DFT results

KSbN<sub>2</sub> (Fd-3m) by DFT (PBEsol) → onset of strong absorption (10 per μm) 1.839 eV, reflectance at 589 nm 24.12 %, refractive index at 589 nm 2.675, extinction coefficient at 589 nm 0.772, refractive index at 193 nm 1.840, extinction coefficient at 193 nm 0.895
CdCu<sub>2</sub>SiSe<sub>4</sub> (I-42m) by HSE06 hybrid DFT → onset of strong absorption (10 per μm) 2.700 eV, reflectance at 589 nm 24.94 %, refractive index at 589 nm 2.978, extinction coefficient at 589 nm 0.217, refractive index at 193 nm 2.345, extinction coefficient at 193 nm 1.784
Al<sub>4</sub>InBAs<sub>6</sub> (Cm) by DFT (PBEsol) → onset of strong absorption (10 per μm) 2.122 eV, reflectance at 589 nm 36.37 %, refractive index at 589 nm 3.983, extinction coefficient at 589 nm 0.457, refractive index at 193 nm 1.101, extinction coefficient at 193 nm 2.564
Sc<sub>2</sub>Ba<sub>2</sub>O<sub>5</sub> (P2<sub>1</sub>/c) by HSE06 hybrid DFT → onset of strong absorption (10 per μm) 6.171 eV, reflectance at 589 nm 7.644 %, refractive index at 589 nm 1.764, extinction coefficient at 589 nm 0.000, refractive index at 193 nm 2.405, extinction coefficient at 193 nm 0.231
chalcopyrite silver selenogallate (I-42d), shear strain of +1.12% between the [001] and [110] directions by r2SCAN meta-GGA → onset of strong absorption (10 per μm) 2.268 eV, reflectance at 589 nm 27.42 %, refractive index at 589 nm 3.155, extinction coefficient at 589 nm 0.351, refractive index at 193 nm 2.210, extinction coefficient at 193 nm 1.850 [observed: unstrained AgGaSe2 (chalcopyrite, I-42d): refractive index = 2.57]
orthorhombic caesium lead bromide by SOGGA11-X → onset of strong absorption (10 per μm) 6.092 eV, reflectance at 589 nm 9.104 %, refractive index at 589 nm 1.864, extinction coefficient at 589 nm 0.000, refractive index at 193 nm 2.907, extinction coefficient at 193 nm 0.542
HfPtSSe3 (Cm) by LAK → onset of strong absorption (10 per μm) 1.622 eV, reflectance at 589 nm 38.57 %, refractive index at 589 nm 3.848, extinction coefficient at 589 nm 1.247, refractive index at 193 nm 1.944, extinction coefficient at 193 nm 1.866
HfS2 (P-6m2) by TASK → onset of strong absorption (10 per μm) 2.515 eV, reflectance at 589 nm 23.26 %, refractive index at 193 nm 2.744, extinction coefficient at 193 nm 1.672 [observed: HfS2 (P-3m1): refractive index = 2.49]
6H-carborundum, shear strain of +1.5% between the [1-100] and [11-20] directions by DFT (PBEsol) → onset of strong absorption (10 per μm) 4.447 eV, reflectance at 589 nm 22.96 %, refractive index at 589 nm 2.840, extinction coefficient at 589 nm 0.000, refractive index at 193 nm 3.851, extinction coefficient at 193 nm 1.979 [observed: unstrained SiC (α, 6H, P63mc): refractive index = 2.67]
SnZrSi<sub>2</sub>O<sub>8</sub> (I-4) by HSE06 hybrid DFT → onset of strong absorption (10 per μm) 5.496 eV, reflectance at 589 nm 10.39 %, refractive index at 589 nm 1.952, extinction coefficient at 589 nm 0.000, refractive index at 193 nm 2.245, extinction coefficient at 193 nm 0.295
Al<sub>4</sub>PbBaSe<sub>4</sub>Te<sub>4</sub> (C222) by N12 → onset of strong absorption (10 per μm) 2.489 eV, reflectance at 589 nm 30.86 %, refractive index at 589 nm 3.499, extinction coefficient at 589 nm 0.028, refractive index at 193 nm 1.587, extinction coefficient at 193 nm 2.123
Y3GaO6 (Cmc21), at 2.5 GPa by DD-RSH-CAM → onset of strong absorption (10 per μm) 7.539 eV, reflectance at 589 nm 8.686 %, refractive index at 589 nm 1.836, extinction coefficient at 589 nm 0.000, refractive index at 193 nm 2.095, extinction coefficient at 193 nm 0.000
AlLaSe<sub>2</sub> (Cm), 1.5 GPa by r2SCAN meta-GGA → onset of strong absorption (10 per μm) 1.418 eV, reflectance at 589 nm 42.93 %, refractive index at 589 nm 3.935, extinction coefficient at 589 nm 1.796, refractive index at 193 nm 1.984, extinction coefficient at 193 nm 2.225
BiAlO<sub>3</sub> (C2/m), ε<sub>biax</sub> = +2% in the (001) plane, all other strains zero by HSE06 hybrid DFT → onset of strong absorption (10 per μm) 4.500 eV, reflectance at 589 nm 14.21 %, refractive index at 589 nm 2.210, extinction coefficient at 589 nm 0.000, refractive index at 193 nm 2.591, extinction coefficient at 193 nm 1.444
PbMgSe2 (Pmc21), on the lattice of PbCdSe2 by DFT (PBEsol) → onset of strong absorption (10 per μm) 2.334 eV, reflectance at 589 nm 30.93 %, refractive index at 589 nm 3.503, extinction coefficient at 589 nm 0.099, refractive index at 193 nm 1.442, extinction coefficient at 193 nm 1.872
MgSiO3 post-perovskite (Cmcm) by DD-r2SCANH → onset of strong absorption (10 per μm) 9.846 eV, reflectance at 589 nm 6.042 %, refractive index at 589 nm 1.652, extinction coefficient at 589 nm 0.000, refractive index at 193 nm 1.737, extinction coefficient at 193 nm 0.000 [observed: MgSiO3 (clinoenstatite): refractive index = 1.654 (at 589 nm, single value for biaxial crystal)]
BNH<sub>5</sub>F (Cmc2<sub>1</sub>) by r2SCAN+D3(BJ) → onset of strong absorption (10 per μm) 7.783 eV, reflectance at 589 nm 4.096 %, refractive index at 589 nm 1.508, extinction coefficient at 589 nm 0.000, refractive index at 193 nm 1.687, extinction coefficient at 193 nm 0.000
SnK<sub>2</sub>Cl<sub>4</sub>I<sub>2</sub> (I4/mmm), with the lattice vectors of Rb<sub>2</sub>SnCl<sub>4</sub>I<sub>2</sub> by evGW0@r2SCAN → onset of strong absorption (10 per μm) 5.122 eV, reflectance at 589 nm 7.056 %, refractive index at 589 nm 1.723, extinction coefficient at 589 nm 0.000, refractive index at 193 nm 1.797, extinction coefficient at 193 nm 0.107
Bi<sub>2</sub>O<sub>2</sub>Se (bismuth oxyselenide) (I4/mmm) by HSE06 hybrid DFT → onset of strong absorption (10 per μm) 2.318 eV, reflectance at 589 nm 37.28 %, refractive index at 589 nm 4.135, extinction coefficient at 589 nm 0.034, refractive index at 193 nm 1.564, extinction coefficient at 193 nm 2.651
In4AlP4Sb (Imm2), -3% biaxial strain in the (001) plane by r2SCAN meta-GGA → onset of strong absorption (10 per μm) 2.498 eV, reflectance at 589 nm 31.57 %, refractive index at 589 nm 3.545, refractive index at 193 nm 1.217, extinction coefficient at 193 nm 2.536
Tl<sub>3</sub>SeO<sub>3</sub>F<sub>3</sub> (R3m) by AK13 → onset of strong absorption (10 per μm) 2.646 eV, reflectance at 589 nm 13.53 %, refractive index at 589 nm 2.164, extinction coefficient at 589 nm 0.000, refractive index at 193 nm 2.273, extinction coefficient at 193 nm 0.723
ordered SrZr<sub>0.5</sub>Ti<sub>0.5</sub>O<sub>3</sub> (P4/mmm) by DFT (PBEsol) → onset of strong absorption (10 per μm) 3.156 eV, reflectance at 589 nm 18.87 %, refractive index at 589 nm 2.536, extinction coefficient at 589 nm 0.005, refractive index at 193 nm 2.419, extinction coefficient at 193 nm 1.284
Ca2SnO4 (Fddd) by HSE06 hybrid DFT → onset of strong absorption (10 per μm) 4.897 eV, reflectance at 589 nm 8.597 %, refractive index at 589 nm 1.830, extinction coefficient at 589 nm 0.000, refractive index at 193 nm 2.067, extinction coefficient at 193 nm 0.560
BiSeBr (P21/m), on the lattice of BiSeI by PBE0 → onset of strong absorption (10 per μm) 3.881 eV, reflectance at 589 nm 20.04 %, refractive index at 589 nm 2.621, extinction coefficient at 589 nm 0.000, refractive index at 193 nm 1.804, extinction coefficient at 193 nm 2.961